Relaxed structures from a DFT study of these cases:
- bis(ethylcyclopentadienyl)ruthenium adsorbed on a full inhibitor layer of butyl(dimethylamino)dimethylsilane (bound by SiMe2(nBu)(NMe2) → SiC8H20N* + ½ H2; 1.3 per nm²) on bare Cu(111)
- the reaction Ru(EtCp)2 → C14H17Ru* + H* (by C-H scission; Ru(EtCp)2 = bis(ethylcyclopentadienyl)ruthenium) at a full inhibitor layer of butyl(dimethylamino)dimethylsilane (bound by SiMe2(nBu)(NMe2) → SiC8H20N* + ½ H2; 1.3 per nm²) on bare Cu(111)
- the reaction [C8H20NSi]* + Ru(EtCp)2 → EtCp* + [C8H20NSi]Ru(EtCp)* (Ru(EtCp)2 = bis(ethylcyclopentadienyl)ruthenium) at a full inhibitor layer of butyl(dimethylamino)dimethylsilane (bound by SiMe2(nBu)(NMe2) → SiC8H20N* + ½ H2; 1.3 per nm²) on bare Cu(111)
- bis(ethylcyclopentadienyl)ruthenium adsorbed on a full inhibitor layer of butyl(dimethylamino)dimethylsilane (bound by SiMe2(nBu)(NMe2) → SiC8H20N* + ½ H2; 1.3 per nm²), less one molecule per cell, on bare Cu(111)
- the reaction Ru(EtCp)2 → C14H17Ru* + H* (by C-H scission; Ru(EtCp)2 = bis(ethylcyclopentadienyl)ruthenium) at a full inhibitor layer of butyl(dimethylamino)dimethylsilane (bound by SiMe2(nBu)(NMe2) → SiC8H20N* + ½ H2; 1.3 per nm²), less one molecule per cell, on bare Cu(111)
- the reaction [C8H20NSi]* + Ru(EtCp)2 → EtCp* + [C8H20NSi]Ru(EtCp)* (Ru(EtCp)2 = bis(ethylcyclopentadienyl)ruthenium) at a full inhibitor layer of butyl(dimethylamino)dimethylsilane (bound by SiMe2(nBu)(NMe2) → SiC8H20N* + ½ H2; 1.3 per nm²), less one molecule per cell, on bare Cu(111)

They can include metastable forms and reference structures, such as a clean host or a free molecule. Learned potentials proposed many of the starting structures, and made any amorphous part.

A slab (C22Cu108H38NRuSi), relaxed in r2SCAN+rVV10 with the first 54 atoms held:
171
Lattice="13.0813 0 0 -6.5407 11.3288 0 0 0 27.5" pbc="T T F"
Cu 2.907 0 6
Cu 7.267 0 6
Cu 11.628 0 6
Cu 0.727 1.259 6
Cu 5.087 1.259 6
Cu 9.448 1.259 6
Cu -1.454 2.518 6
Cu 2.907 2.518 6
Cu 7.267 2.518 6
Cu 0.727 3.776 6
Cu 5.087 3.776 6
Cu 9.448 3.776 6
Cu -1.454 5.035 6
Cu 2.907 5.035 6
Cu 7.267 5.035 6
Cu -3.634 6.294 6
Cu 0.727 6.294 6
Cu 5.087 6.294 6
Cu -1.454 7.553 6
Cu 2.907 7.553 6
Cu 7.267 7.553 6
Cu -3.634 8.811 6
Cu 0.727 8.811 6
Cu 5.087 8.811 6
Cu -5.814 10.07 6
Cu -1.453 10.07 6
Cu 2.907 10.07 6
Cu 1.454 0 8.055
Cu 5.814 0 8.055
Cu 10.174 0 8.055
Cu -0.727 1.259 8.055
Cu 3.634 1.259 8.055
Cu 7.994 1.259 8.055
Cu 1.454 2.518 8.055
Cu 5.814 2.518 8.055
Cu 10.174 2.518 8.055
Cu -0.727 3.776 8.055
Cu 3.634 3.776 8.055
Cu 7.994 3.776 8.055
Cu -2.907 5.035 8.055
Cu 1.454 5.035 8.055
Cu 5.814 5.035 8.055
Cu -0.727 6.294 8.055
Cu 3.634 6.294 8.055
Cu 7.994 6.294 8.055
Cu -2.907 7.553 8.055
Cu 1.454 7.553 8.055
Cu 5.814 7.553 8.055
Cu -5.087 8.811 8.055
Cu -0.727 8.811 8.055
Cu 3.634 8.811 8.055
Cu -2.907 10.07 8.055
Cu 1.454 10.07 8.055
Cu 5.814 10.07 8.055
Cu 4.359 0.006 10.109
Cu 6.518 1.244 10.11
Cu 10.889 1.242 10.086
Cu 2.184 1.258 10.105
Cu -0.008 2.505 10.074
Cu 4.358 2.513 10.138
Cu 8.708 2.507 10.085
Cu -2.173 3.784 10.119
Cu 2.182 3.753 10.111
Cu 6.525 3.769 10.1
Cu -0.012 5.03 10.082
Cu 4.366 5.015 10.105
Cu 8.726 5.044 10.136
Cu -2.2 6.267 10.148
Cu 2.162 6.264 10.125
Cu 6.533 6.281 10.091
Cu 0 7.529 10.092
Cu 4.351 7.534 10.094
Cu 8.727 7.519 10.134
Cu -2.192 8.798 10.071
Cu 2.177 8.793 10.09
Cu 6.536 8.794 10.088
Cu 4.354 10.047 10.095
Cu -4.366 10.074 10.09
Cu -0.006 10.053 10.08
Cu 2.177 11.309 10.082
Cu 6.531 11.309 10.08
Cu 0.703 1.223 12.092
Cu 9.432 1.225 12.113
Cu 7.265 2.516 12.111
Cu 11.619 2.461 12.098
Cu 0.708 3.735 12.068
Cu 9.435 3.747 12.102
Cu 2.921 5.011 12.125
Cu 7.244 5.026 12.119
Cu 5.083 6.284 12.135
Cu 2.895 7.53 12.137
Cu 7.241 7.547 12.122
Cu -1.453 7.593 12.073
Cu -3.649 8.831 12.094
Cu 0.732 8.801 12.129
Cu 5.072 8.785 12.138
Cu 2.902 10.04 12.13
Cu 7.25 10.048 12.122
Cu -1.453 10.062 12.093
Cu 0.737 11.297 12.091
Cu 5.077 11.293 12.123
Cu 5.06 1.265 12.232
Cu 2.906 2.474 12.227
Cu -1.424 5.008 12.219
Cu 0.704 6.273 12.181
Cu -3.644 11.317 12.152
Cu 5.086 3.763 12.257
Cu -3.633 6.296 12.345
H 6.078 0.524 13.964
C -0.649 5.337 14.061
H 9.469 3.401 14.272
H 2.504 5.091 14.273
H -0.119 6.271 14.312
H 1.248 2.69 14.38
H -0.006 4.526 14.425
H 9.634 0.94 14.549
H 11.708 2.304 14.528
Ru 4.244 2.611 14.539
H -3.66 8.548 14.47
H 7.019 2.955 14.633
N -3.408 6.448 14.556
H -1.974 8.02 14.592
H 1.11 0.266 14.779
H 7.943 5.25 14.815
H 7.647 6.99 14.772
H 5.284 11.083 14.788
C 5.833 1.056 14.889
C 2.771 4.248 14.904
C -2.992 7.812 14.935
H -3.794 10.962 14.898
C 2.105 2.99 14.969
Si -2.175 5.249 15.116
C 8.336 6.217 15.131
C 10.077 3.573 15.179
C 6.484 2.277 15.29
C 11.001 2.372 15.374
C 10.234 1.057 15.467
C -4.685 11.212 15.481
C 4.596 11.177 15.637
H 4.021 10.25 15.689
C 3.822 4.236 15.869
H -5.09 10.296 15.918
C 2.686 2.214 16.03
H 9.352 3.6 16
H -3.037 7.953 16.024
C 5.618 0.295 16.089
H 4.516 5.043 16.053
H -1.405 10.655 16.122
H 8.359 6.261 16.231
H 9.503 1.112 16.282
H 11.621 2.503 16.272
H 5.201 11.257 16.545
C 2.192 0.905 16.556
C 3.727 3.004 16.595
C 6.649 2.235 16.697
H 7.526 4.154 16.932
C -1.729 5.684 16.89
H -1.153 6.608 16.966
H 2.943 0.503 17.24
C 6.126 1.004 17.164
H 1.295 1.108 17.157
H -1.11 4.882 17.303
H 4.356 2.69 17.41
H -2.611 5.776 17.532
C 7.167 3.337 17.562
H 9.143 2.548 18.014
H 6.333 3.761 18.142
H 6.062 0.71 18.205
C 8.258 2.905 18.543
H 7.91 2.094 19.184
H 8.558 3.736 19.186

A slab (C22Cu108H38NRuSi), relaxed in r2SCAN+rVV10 with the first 54 atoms held:
171
Lattice="13.0813 0 0 -6.5407 11.3288 0 0 0 27.5" pbc="T T F"
Cu 2.907 0 6
Cu 7.267 0 6
Cu 11.628 0 6
Cu 0.727 1.259 6
Cu 5.087 1.259 6
Cu 9.448 1.259 6
Cu -1.454 2.518 6
Cu 2.907 2.518 6
Cu 7.267 2.518 6
Cu 0.727 3.776 6
Cu 5.087 3.776 6
Cu 9.448 3.776 6
Cu -1.454 5.035 6
Cu 2.907 5.035 6
Cu 7.267 5.035 6
Cu -3.634 6.294 6
Cu 0.727 6.294 6
Cu 5.087 6.294 6
Cu -1.454 7.553 6
Cu 2.907 7.553 6
Cu 7.267 7.553 6
Cu -3.634 8.811 6
Cu 0.727 8.811 6
Cu 5.087 8.811 6
Cu -5.814 10.07 6
Cu -1.453 10.07 6
Cu 2.907 10.07 6
Cu 1.454 0 8.055
Cu 5.814 0 8.055
Cu 10.174 0 8.055
Cu -0.727 1.259 8.055
Cu 3.634 1.259 8.055
Cu 7.994 1.259 8.055
Cu 1.454 2.518 8.055
Cu 5.814 2.518 8.055
Cu 10.174 2.518 8.055
Cu -0.727 3.776 8.055
Cu 3.634 3.776 8.055
Cu 7.994 3.776 8.055
Cu -2.907 5.035 8.055
Cu 1.454 5.035 8.055
Cu 5.814 5.035 8.055
Cu -0.727 6.294 8.055
Cu 3.634 6.294 8.055
Cu 7.994 6.294 8.055
Cu -2.907 7.553 8.055
Cu 1.454 7.553 8.055
Cu 5.814 7.553 8.055
Cu -5.087 8.811 8.055
Cu -0.727 8.811 8.055
Cu 3.634 8.811 8.055
Cu -2.907 10.07 8.055
Cu 1.454 10.07 8.055
Cu 5.814 10.07 8.055
Cu 6.528 1.243 10.091
Cu 10.89 1.243 10.087
Cu 2.181 1.259 10.106
Cu -0.006 2.515 10.087
Cu 4.354 2.51 10.127
Cu 8.705 2.507 10.089
Cu -2.178 3.781 10.11
Cu 2.171 3.757 10.126
Cu 6.525 3.769 10.099
Cu -0.011 5.033 10.082
Cu 4.363 5.014 10.113
Cu 8.727 5.048 10.135
Cu -2.201 6.271 10.138
Cu 2.164 6.265 10.132
Cu 6.528 6.283 10.095
Cu 0.005 7.528 10.093
Cu 4.35 7.531 10.099
Cu 8.724 7.521 10.135
Cu -2.194 8.804 10.074
Cu 2.179 8.791 10.094
Cu 6.534 8.794 10.092
Cu 4.352 10.046 10.098
Cu -4.371 10.075 10.092
Cu -0.006 10.053 10.083
Cu -2.183 11.327 10.095
Cu 2.176 11.308 10.085
Cu 6.526 11.308 10.08
Cu 0.688 1.22 12.079
Cu 9.425 1.226 12.119
Cu 7.255 2.506 12.112
Cu 11.602 2.461 12.1
Cu 9.426 3.749 12.104
Cu 0.701 3.758 12.11
Cu 7.254 5.036 12.115
Cu 5.083 6.278 12.147
Cu 2.897 7.529 12.147
Cu 7.245 7.546 12.132
Cu -1.446 7.598 12.06
Cu -3.652 8.834 12.091
Cu 0.737 8.802 12.134
Cu 5.073 8.783 12.143
Cu 2.901 10.041 12.138
Cu -1.444 10.065 12.109
Cu 7.252 10.052 12.127
Cu 0.737 11.294 12.098
Cu 5.069 11.291 12.126
Cu 5.092 1.218 12.167
Cu 2.912 2.499 12.217
Cu 5.083 3.758 12.243
Cu -1.437 5.006 12.185
Cu 2.926 5.016 12.161
Cu 0.707 6.273 12.195
Cu -3.624 11.319 12.154
Cu -3.614 6.305 12.35
H 1.615 2.286 13.839
C -0.532 5.242 13.98
H 9.504 3.493 14.326
H 0.047 4.38 14.345
H 0.076 6.125 14.254
Ru 4.41 2.333 14.359
H -3.391 8.621 14.449
H 6.784 0.531 14.535
H 11.681 2.287 14.493
H 7.301 3.171 14.492
N -3.227 6.51 14.545
H -1.726 8.019 14.499
H 9.54 1.032 14.656
C 2.228 2.37 14.768
H 7.853 7.117 14.813
H -5.642 11.04 14.783
H 5.123 11.061 14.771
H 8.114 5.374 14.926
C -2.737 7.858 14.89
H -3.912 10.915 14.881
C 6.508 2.688 15.045
H 2.262 4.622 15.005
C 6.231 1.296 15.062
Si -2.027 5.267 15.089
C 10.147 3.638 15.214
C 8.537 6.345 15.182
H 5.866 5.377 15.348
C 11.026 2.4 15.377
C 10.2 1.13 15.534
C 2.084 3.657 15.463
C -4.793 11.218 15.463
C 4.509 11.208 15.668
C 1.841 1.349 15.76
H 3.897 10.311 15.79
C 5.546 3.35 15.884
C 5.131 1.069 15.954
H -2.724 8.009 15.978
H 9.455 3.705 16.066
H 4.695 0.11 16.191
H -1.371 2.511 16.228
C 5.482 4.806 16.199
H 4.436 5.096 16.324
H 8.605 6.436 16.275
H 9.535 1.238 16.399
H -5.034 9.277 16.393
C 4.742 2.329 16.487
H 5.186 11.285 16.523
C -4.939 10.324 16.687
C 1.702 3.413 16.755
C -1.483 5.719 16.828
C 1.544 1.993 16.934
H -0.842 6.603 16.854
H 3.923 2.503 17.166
H -0.899 4.884 17.224
H -4.074 10.417 17.35
H -5.826 10.585 17.265
H 7.296 4.785 17.405
H 1.565 4.159 17.529
C 6.262 5.129 17.477
H -2.326 5.885 17.504
H 6.27 6.204 17.666
H 1.255 1.515 17.862
H 5.809 4.634 18.338

A slab (C8Cu108H20NSi), relaxed in r2SCAN+rVV10 with the first 54 atoms held:
138
Lattice="13.0813 0 0 -6.5407 11.3288 0 0 0 25" pbc="T T F"
Cu 2.907 0 6
Cu 7.267 0 6
Cu 11.628 0 6
Cu 0.727 1.259 6
Cu 5.087 1.259 6
Cu 9.448 1.259 6
Cu -1.454 2.518 6
Cu 2.907 2.518 6
Cu 7.267 2.518 6
Cu 0.727 3.776 6
Cu 5.087 3.776 6
Cu 9.448 3.776 6
Cu -1.454 5.035 6
Cu 2.907 5.035 6
Cu 7.267 5.035 6
Cu -3.634 6.294 6
Cu 0.727 6.294 6
Cu 5.087 6.294 6
Cu -1.454 7.553 6
Cu 2.907 7.553 6
Cu 7.267 7.553 6
Cu -3.634 8.811 6
Cu 0.727 8.811 6
Cu 5.087 8.811 6
Cu -5.814 10.07 6
Cu -1.453 10.07 6
Cu 2.907 10.07 6
Cu 1.454 0 8.056
Cu 5.814 0 8.056
Cu 10.174 0 8.056
Cu -0.727 1.259 8.056
Cu 3.634 1.259 8.056
Cu 7.994 1.259 8.056
Cu 1.454 2.518 8.056
Cu 5.814 2.518 8.056
Cu 10.174 2.518 8.056
Cu -0.727 3.776 8.056
Cu 3.634 3.776 8.056
Cu 7.994 3.776 8.056
Cu -2.907 5.035 8.056
Cu 1.454 5.035 8.056
Cu 5.814 5.035 8.056
Cu -0.727 6.294 8.056
Cu 3.634 6.294 8.056
Cu 7.994 6.294 8.056
Cu -2.907 7.553 8.056
Cu 1.454 7.553 8.056
Cu 5.814 7.553 8.056
Cu -5.087 8.811 8.056
Cu -0.727 8.811 8.056
Cu 3.634 8.811 8.056
Cu -2.907 10.07 8.056
Cu 1.454 10.07 8.056
Cu 5.814 10.07 8.056
Cu 2.168 1.25 10.087
Cu 6.535 1.245 10.091
Cu 10.893 1.24 10.096
Cu -0.009 2.505 10.092
Cu 4.353 2.509 10.094
Cu 8.709 2.498 10.094
Cu 2.176 3.764 10.092
Cu 6.534 3.76 10.098
Cu 10.889 3.761 10.09
Cu -0.004 5.027 10.095
Cu 4.355 5.024 10.097
Cu 8.713 5.022 10.088
Cu -2.174 6.299 10.119
Cu 2.168 6.285 10.104
Cu 6.538 6.279 10.092
Cu -0.011 7.543 10.097
Cu 4.356 7.539 10.093
Cu -4.353 7.562 10.139
Cu -2.199 8.783 10.15
Cu 2.155 8.792 10.123
Cu 6.533 8.798 10.093
Cu -4.352 10.034 10.138
Cu -0.001 10.045 10.097
Cu 4.35 10.053 10.095
Cu -2.19 11.318 10.081
Cu 2.175 11.311 10.093
Cu 6.536 11.314 10.091
Cu 2.89 0.016 12.102
Cu 0.714 1.238 12.13
Cu 9.437 1.233 12.131
Cu 5.084 1.264 12.124
Cu 2.899 2.509 12.133
Cu 7.257 2.501 12.141
Cu 11.621 2.481 12.125
Cu 0.725 3.747 12.13
Cu 9.43 3.74 12.123
Cu 5.077 3.762 12.139
Cu -1.458 4.976 12.104
Cu 2.9 5.015 12.141
Cu 7.252 5.013 12.131
Cu 0.735 6.255 12.138
Cu 5.077 6.273 12.138
Cu 9.431 6.252 12.105
Cu 2.912 7.53 12.134
Cu 7.24 7.528 12.12
Cu 5.073 8.792 12.135
Cu 2.891 10.046 12.14
Cu -1.455 10.112 12.077
Cu 7.239 10.057 12.119
Cu 0.728 11.326 12.131
Cu 5.069 11.302 12.135
Cu -1.422 7.517 12.214
Cu 0.704 8.792 12.193
Cu -3.632 8.799 12.357
C -0.609 7.803 14.043
H -0.074 8.73 14.307
H 9.52 5.815 14.352
H 0.034 6.982 14.396
H -1.259 4.841 14.478
N -3.409 8.887 14.541
H -3.754 10.979 14.504
H -2.046 10.52 14.596
H 9.853 3.339 14.677
H -0.914 2.348 14.78
H 7.994 7.609 14.788
H 7.625 9.337 14.792
C -3.05 10.262 14.946
Si -2.137 7.722 15.109
C -4.735 8.585 15.124
C -2.916 6.022 15.223
C -1.91 4.881 15.371
C 10.511 3.519 15.542
H 11.024 1.415 15.745
C 11.517 2.386 15.663
H -3.086 10.378 16.036
H 9.489 6.027 16.087
H -1.234 5.069 16.215
H -4.703 8.6 16.222
H 9.854 3.541 16.419
H -0.921 2.519 16.537
C -1.67 8.214 16.861
H -1.105 9.147 16.9
H -1.033 7.433 17.284
H -2.54 8.313 17.516

A slab (C22Cu108H38NRuSi), relaxed in r2SCAN+rVV10 with the first 54 atoms held:
171
Lattice="13.0813 0 0 -6.5407 11.3288 0 0 0 27.5" pbc="T T F"
Cu 2.907 0 6
Cu 7.267 0 6
Cu 11.628 0 6
Cu 0.727 1.259 6
Cu 5.087 1.259 6
Cu 9.448 1.259 6
Cu -1.454 2.518 6
Cu 2.907 2.518 6
Cu 7.267 2.518 6
Cu 0.727 3.776 6
Cu 5.087 3.776 6
Cu 9.448 3.776 6
Cu -1.454 5.035 6
Cu 2.907 5.035 6
Cu 7.267 5.035 6
Cu -3.634 6.294 6
Cu 0.727 6.294 6
Cu 5.087 6.294 6
Cu -1.454 7.553 6
Cu 2.907 7.553 6
Cu 7.267 7.553 6
Cu -3.634 8.811 6
Cu 0.727 8.811 6
Cu 5.087 8.811 6
Cu -5.814 10.07 6
Cu -1.453 10.07 6
Cu 2.907 10.07 6
Cu 1.454 0 8.055
Cu 5.814 0 8.055
Cu 10.174 0 8.055
Cu -0.727 1.259 8.055
Cu 3.634 1.259 8.055
Cu 7.994 1.259 8.055
Cu 1.454 2.518 8.055
Cu 5.814 2.518 8.055
Cu 10.174 2.518 8.055
Cu -0.727 3.776 8.055
Cu 3.634 3.776 8.055
Cu 7.994 3.776 8.055
Cu -2.907 5.035 8.055
Cu 1.454 5.035 8.055
Cu 5.814 5.035 8.055
Cu -0.727 6.294 8.055
Cu 3.634 6.294 8.055
Cu 7.994 6.294 8.055
Cu -2.907 7.553 8.055
Cu 1.454 7.553 8.055
Cu 5.814 7.553 8.055
Cu -5.087 8.811 8.055
Cu -0.727 8.811 8.055
Cu 3.634 8.811 8.055
Cu -2.907 10.07 8.055
Cu 1.454 10.07 8.055
Cu 5.814 10.07 8.055
Cu 4.343 -0.001 10.097
Cu 2.168 1.235 10.069
Cu 6.532 1.248 10.099
Cu 10.886 1.247 10.086
Cu -0.003 2.506 10.082
Cu 4.37 2.51 10.093
Cu 8.705 2.514 10.09
Cu -2.172 3.79 10.123
Cu 2.176 3.793 10.101
Cu -0.007 5.05 10.089
Cu 8.724 5.039 10.134
Cu -2.199 6.273 10.141
Cu 2.173 6.263 10.132
Cu 6.535 6.274 10.086
Cu 0.011 7.536 10.094
Cu 4.35 7.528 10.1
Cu 8.732 7.512 10.131
Cu -2.192 8.808 10.075
Cu 2.181 8.796 10.089
Cu 6.545 8.793 10.084
Cu -4.365 10.074 10.106
Cu -0.008 10.071 10.082
Cu 4.354 10.05 10.092
Cu 2.177 11.321 10.086
Cu 6.525 11.306 10.087
Cu 6.494 3.76 10.151
Cu 4.347 4.998 10.157
Cu 2.864 2.465 12.011
Cu 0.702 1.213 12.112
Cu 9.435 1.243 12.127
Cu 7.251 2.509 12.147
Cu 11.615 2.473 12.105
Cu 0.685 3.749 12.061
Cu 9.441 3.743 12.114
Cu 7.243 4.999 12.124
Cu 5.129 6.287 12.106
Cu 7.266 7.544 12.119
Cu -1.456 7.601 12.066
Cu -3.648 8.825 12.092
Cu 5.086 8.799 12.127
Cu 0.723 8.852 12.113
Cu 7.254 10.047 12.129
Cu -1.455 10.067 12.095
Cu 2.912 10.066 12.13
Cu 0.75 11.319 12.122
Cu 5.076 11.304 12.127
Cu 2.896 0.021 12.227
Cu 5.126 1.213 12.151
Cu -1.411 5.029 12.219
Cu 0.719 6.31 12.226
Cu 2.905 7.574 12.152
Cu 2.932 5.056 12.322
Cu 9.46 6.269 12.35
Cu 4.98 3.682 12.436
H 2.203 6.416 13.12
H 1.595 2.915 13.873
C 3.649 3.949 14.015
C -0.489 5.515 13.987
H 5.802 5.621 14.238
H -0.083 6.514 14.228
Ru 3.801 1.636 14.294
H 0.269 4.814 14.358
H -1.421 10.25 14.431
C 2.396 3.335 14.496
H 9.931 3.256 14.494
H -3.833 8.36 14.483
H -0.737 2.52 14.636
N -3.305 6.325 14.592
H -2.093 8.063 14.616
H 7.204 0.563 14.742
H 10.515 0.852 14.759
H 8.23 4.907 14.845
H 7.715 6.597 14.834
H 12.899 0.07 14.941
H 6.751 3.022 14.926
H 4.315 7.567 14.903
C -3.075 7.73 14.964
H -4.084 10.445 14.974
C -1.912 11.022 15.008
C 4.041 4.821 15.104
Si -1.92 5.306 15.134
C 5.275 5.645 15.208
C 8.493 5.912 15.176
C 10.571 3.546 15.342
C -3.303 11.107 15.314
C -1.412 2.495 15.507
C 5.304 0.784 15.643
C 11.12 1.081 15.648
C 5.002 7.095 15.61
H 5.925 7.681 15.619
C 6.776 0.998 15.654
H 8.252 2.555 15.738
C 12.215 0.035 15.797
C 7.171 2.458 15.765
C 2.073 3.889 15.767
H 5.259 10.354 15.84
H 5.97 5.191 15.926
C 3.063 4.791 16.116
H -3.136 7.88 16.051
C 3.057 0.893 16.185
H 9.93 3.534 16.231
H 1.178 3.667 16.332
H 8.514 5.938 16.277
C 4.32 1.519 16.39
H -0.792 2.73 16.382
H 7.201 0.429 16.492
H 10.435 1.039 16.504
H 2.112 1.223 16.586
H 4.557 7.154 16.605
H 12.8 0.2 16.707
H 6.811 2.907 16.694
C -1.416 5.897 16.848
H -0.942 6.88 16.832
H 4.494 2.407 16.979
H 3.106 5.353 17.04
H -0.688 5.195 17.263
H -2.262 5.937 17.541

A slab (C22Cu108H38NRuSi), relaxed in r2SCAN+rVV10 with the first 54 atoms held:
171
Lattice="13.0813 0 0 -6.5407 11.3288 0 0 0 27.5" pbc="T T F"
Cu 2.907 0 6
Cu 7.267 0 6
Cu 11.628 0 6
Cu 0.727 1.259 6
Cu 5.087 1.259 6
Cu 9.448 1.259 6
Cu -1.454 2.518 6
Cu 2.907 2.518 6
Cu 7.267 2.518 6
Cu 0.727 3.776 6
Cu 5.087 3.776 6
Cu 9.448 3.776 6
Cu -1.454 5.035 6
Cu 2.907 5.035 6
Cu 7.267 5.035 6
Cu -3.634 6.294 6
Cu 0.727 6.294 6
Cu 5.087 6.294 6
Cu -1.454 7.553 6
Cu 2.907 7.553 6
Cu 7.267 7.553 6
Cu -3.634 8.811 6
Cu 0.727 8.811 6
Cu 5.087 8.811 6
Cu -5.814 10.07 6
Cu -1.453 10.07 6
Cu 2.907 10.07 6
Cu 1.454 0 8.055
Cu 5.814 0 8.055
Cu 10.174 0 8.055
Cu -0.727 1.259 8.055
Cu 3.634 1.259 8.055
Cu 7.994 1.259 8.055
Cu 1.454 2.518 8.055
Cu 5.814 2.518 8.055
Cu 10.174 2.518 8.055
Cu -0.727 3.776 8.055
Cu 3.634 3.776 8.055
Cu 7.994 3.776 8.055
Cu -2.907 5.035 8.055
Cu 1.454 5.035 8.055
Cu 5.814 5.035 8.055
Cu -0.727 6.294 8.055
Cu 3.634 6.294 8.055
Cu 7.994 6.294 8.055
Cu -2.907 7.553 8.055
Cu 1.454 7.553 8.055
Cu 5.814 7.553 8.055
Cu -5.087 8.811 8.055
Cu -0.727 8.811 8.055
Cu 3.634 8.811 8.055
Cu -2.907 10.07 8.055
Cu 1.454 10.07 8.055
Cu 5.814 10.07 8.055
Cu 2.169 1.229 10.069
Cu 6.532 1.24 10.085
Cu 10.882 1.241 10.08
Cu -0.005 2.501 10.078
Cu 4.366 2.507 10.094
Cu 8.698 2.505 10.089
Cu -2.18 3.785 10.115
Cu 2.172 3.776 10.093
Cu 6.489 3.754 10.145
Cu -0.018 5.032 10.079
Cu 4.345 4.995 10.134
Cu 8.722 5.034 10.125
Cu 6.531 6.27 10.084
Cu -0.001 7.527 10.082
Cu 4.349 7.528 10.086
Cu 8.725 7.509 10.122
Cu -2.198 8.796 10.067
Cu 2.157 8.791 10.102
Cu 6.536 8.791 10.085
Cu 4.351 10.045 10.084
Cu -4.367 10.075 10.104
Cu -0.008 10.061 10.073
Cu -2.189 11.305 10.115
Cu 2.179 11.308 10.082
Cu 6.522 11.3 10.08
Cu -2.199 6.284 10.156
Cu 2.163 6.256 10.157
Cu 2.873 2.447 12.021
Cu 0.699 1.204 12.096
Cu 5.138 1.215 12.128
Cu 9.437 1.235 12.124
Cu 7.252 2.51 12.148
Cu 11.617 2.467 12.086
Cu 0.692 3.737 12.066
Cu 9.433 3.738 12.102
Cu 7.234 5.003 12.109
Cu 5.095 6.289 12.092
Cu 7.246 7.543 12.108
Cu -1.461 7.6 12.106
Cu 2.896 7.551 12.125
Cu -3.676 8.833 12.082
Cu 5.079 8.795 12.126
Cu -1.45 10.054 12.129
Cu 2.908 10.05 12.127
Cu 7.248 10.051 12.133
Cu 0.764 11.324 12.093
Cu 5.069 11.295 12.115
Cu 2.915 0.018 12.24
Cu -1.431 5.019 12.203
Cu 0.705 6.259 12.181
Cu 0.742 8.819 12.161
Cu 2.915 5.033 12.251
Cu 9.443 6.28 12.333
Cu 4.994 3.708 12.419
H -0.708 8.833 13.09
H 1.637 2.806 13.894
C 3.578 4.061 13.983
C -0.553 5.546 13.974
H 5.623 5.865 14.167
H -0.16 6.549 14.216
Ru 4.035 1.881 14.307
H 9.855 3.246 14.347
H 0.203 4.847 14.359
C 2.382 3.35 14.49
H -3.959 8.377 14.526
H -0.303 11.145 14.537
H -0.809 2.572 14.557
N -3.405 6.341 14.56
H 10.535 0.807 14.67
H 8.122 4.911 14.715
H -2.217 8.093 14.695
H 7.613 6.602 14.798
H 4.12 7.805 14.804
H 12.965 0.181 14.915
H -2.852 10.326 14.863
C 3.87 5.029 15.021
C -3.203 7.735 14.997
C 5.462 0.341 15.076
H 7.566 2.155 15.088
Si -2.021 5.305 15.084
C 5.078 5.888 15.129
C 8.386 5.895 15.107
C 10.455 3.537 15.225
C -2.414 11.221 15.274
C 11.584 2.524 15.418
C 4.795 7.333 15.525
H 5.72 7.916 15.544
C 11.108 1.085 15.568
C 1.998 3.939 15.725
C 12.264 0.114 15.755
C 5.628 1.594 15.759
H 5.377 10.409 15.808
H 5.774 5.444 15.855
C 6.911 2.326 15.95
H 6.715 3.401 15.996
C 2.882 4.966 16.02
C 3.456 0.847 16.098
H 9.771 3.491 16.081
H -3.298 7.831 16.087
H 8.397 5.858 16.208
H -0.9 2.792 16.298
H 1.127 3.656 16.301
H 2.424 0.793 16.412
H 10.41 1.014 16.41
C 4.389 1.884 16.419
H 4.334 7.397 16.512
H 12.816 0.335 16.674
C -1.548 5.84 16.824
H -1.092 6.832 16.844
H 2.861 5.578 16.914
H 4.186 2.765 17.011
H 7.833 0.797 17.189
C 7.59 1.86 17.243
H -0.81 5.14 17.224
H 8.514 2.409 17.427
H -2.401 5.842 17.509
H 6.93 2.01 18.1
